First-principles data

We ran GGA-PBE on an atomically thin sheet of SbAsSe2Te (remark: doubtful) and found that its EA is 4.85 eV.
When a sheet of Bi2InSbTe6 is calculated with HSE06@PBE (remark: doubtful), the EA is 4.65 eV.
When an atomically thin sheet of ordered InSe0.5S0.5 (biaxial in-plane strain ε = +3%) is calculated with HSE06@PBE (remark: doubtful), the EA is 4.51 eV.
When an atomically thin sheet of CdBrI (biaxial in-plane strain ε = +1.6%) is calculated with PBE0@PBE (remark: doubtful), the EA is 3.26 eV.
We ran r2SCAN+rVV10 on a sheet of PbTiCl3I3 (+1.6% biaxial strain in its plane) (remark: doubtful) and found that its EA is 5.11 eV.
When an atomically thin sheet of GaTe (gallium monotelluride) (in-plane uniaxial ε = +2%, ⊥ shortest lattice translation) is calculated with PBEsol+D3(BJ), the EA is 3.66 eV.
When an atomically thin sheet of In3GaSe3S (biaxial in-plane strain ε = +1.2%) is calculated with vdW-DF2 (remark: doubtful), the EA is 4.73 eV.
When a sheet of Bi2Se3 is calculated with SCAN, the EA is 5.06 eV.
We ran HSE06@PBE on an atomically thin sheet of Sb2SeTe2 (biaxial in-plane strain ε = +0.8%) (remark: doubtful) and found that its EA is 3.97 eV.
We ran GGA-PBE on an atomically thin sheet of Sc2SeTe2 (remark: doubtful) and found that its EA is 4.68 eV.
When an atomically thin sheet of GeInSbSe4 is calculated with HSE06@PBE, the EA is 4.73 eV.
When a sheet of GeSSe is calculated with r2SCAN meta-GGA (remark: doubtful), the EA is 5.93 eV.
We ran r2SCAN+SOC on an atomically thin sheet of TiS2 (titanium disulphide) and found that its EA is 5.77 eV.
We ran PBEsol+D3 on an atomically thin sheet of InSb3Te6 (remark: doubtful) and found that its EA is 4.66 eV.
When an atomically thin sheet of FeCl3 (iron trichloride) is calculated with HSE03, the EA is 5.78 eV.
We ran HSE06@PBE on an atomically thin sheet of Tl2O (dithallium oxide) and found that its EA is 3.84 eV.
When a sheet of Sn2SSe (+2.4% uniaxial strain along a shortest lattice vector) is calculated with GGA-PBE (remark: doubtful), the EA is 3.55 eV.
We ran rSCAN on an atomically thin sheet of InI3 (indium triiodide) and found that its EA is 4.53 eV.
We ran revPBE on an atomically thin sheet of MoSeTe (uniaxial strain of +1.5% in the sheet plane, transverse to the shortest primitive vector, no Poisson relaxation) (remark: doubtful) and found that its EA is 4.28 eV.
When a sheet of Bi3SbS6 is calculated with HSE06+D3(BJ) (remark: doubtful), the EA is 5.00 eV.
We ran r2SCAN meta-GGA on an atomically thin sheet of MgO (magnesium monoxide) and found that its EA is 1.68 eV.
When a sheet of SnPtS4 (+2% biaxial strain in its plane) is calculated with DFT-LDA, the EA is 5.20 eV.
We ran DFT-LDA on an atomically thin sheet of SnSSe (remark: doubtful) and found that its EA is 5.60 eV.
When a sheet of BiSb3Se2Te4 is calculated with HSE06 hybrid DFT, the EA is 4.20 eV.
We ran GGA-PBE on an atomically thin sheet of BiSbS3 (remark: doubtful) and found that its EA is 5.48 eV.
When an atomically thin sheet of SnHfSSe3 is calculated with HSE06 hybrid DFT, the EA is 6.03 eV.
When an atomically thin sheet of ordered GeTe0.5Se0.5 (uniaxial strain of +2% parallel to the shortest primitive vector) is calculated with rSCAN (remark: doubtful), the EA is 3.76 eV.
When a sheet of Pt3SSe5 is calculated with DFT-LDA (remark: doubtful), the EA is 4.77 eV.
We ran GGA-PBE on an atomically thin sheet of ZrSnS4 and found that its EA is 6.27 eV.
We ran HSE06@PBE on an atomically thin sheet of ordered SnS1.5Se0.5 (biaxial in-plane strain ε = +1%) (remark: doubtful) and found that its EA is 4.94 eV.
We ran PBE0@PBE on a sheet of Bi3InSeSTe4 (remark: doubtful) and found that its EA is 3.97 eV.
When an atomically thin sheet of HfTiS2Se2 (uniaxial strain of +1.5% parallel to the shortest primitive vector) is calculated with HSE06 hybrid DFT, the EA is 5.13 eV.